Formula & Space group & System & Functional & Computed energy band gap [eV] \\
\hline
CoSbO4 & Imma & (110) facet, 8.4 Å film & HSE03 & 2.69 \\